Crystal, Symmetry, Case, Method, Remark, Isotropic hyperfine coupling constant of ⁶⁷Zn [MHz], Axial hyperfine parameter b(⁶⁷Zn) (where A∥ = a + 2b) [MHz]
ZnO (zinc oxide), -, "complex of interstitial hydrogen and a vacancy on the zinc sublattice, charge 0, spin 1/2, about C1 symmetry, nucleus: Zn with 4 O at 1.93 to 2.01 Å, 2.01 Å from the atom with the most spin", r2SCAN on HSE06 geometries, the isotropic part lacks core polarization, -17.6, 2.63
InGaZnO₄ (indium gallium zinc oxide), P2/m, "complex of a vacancy on the gallium sublattice and a hafnium-on-indium substitution, Ga and Zn ordered in rows, charge -1, spin 1/2, on the In site with 6 O at a mean 2.19 Å, about C1 symmetry, nucleus: Zn with 4 O at 1.95 to 2.00 Å, 1.96 Å from the atom with the most spin, the higher in isotropic coupling's size of 2 such", r2SCAN on HSE06 geometries, the isotropic part lacks core polarization, -20.0, -2.68
Si, -, "complex of a substitutional zinc impurity and a substitutional nitrogen impurity, charge 0, spin 1/2, about Cs symmetry, nucleus: Zn with 3 Si at 2.39 to 2.48 Å and 1 N at 2.40 Å, part of the defect, 2.48 Å from the atom with the most spin", hybrid DFT (HSE06), the isotropic part lacks core polarization, -26.1, 9.92